Formula; System; Functional; Remark; ¹⁷O quadrupole coupling constant (C_Q) [MHz]; EFG tensor asymmetry
InGaZnO4 (amorphous, low density, 5.24 g/cm³); "O atom (neighbours Ga at 2.00 Å (which has 5 O), Zn at 2.03 Å (5 O), Zn at 2.08 Å (4 O), In at 2.10 Å (4 O); 2.91 Å from the defect) at an O vacancy (charge +2; the missing O was bonded to 1 In, 1 Ga and 1 Zn; nearest metals In at 2.6 Å, Zn at 2.9 Å and Zn at 3.4 Å)"; r2SCAN; "such values missed their lab check; a learned potential made the glass; includes a lasting rearrangement of the glass"; -2.30; 0.52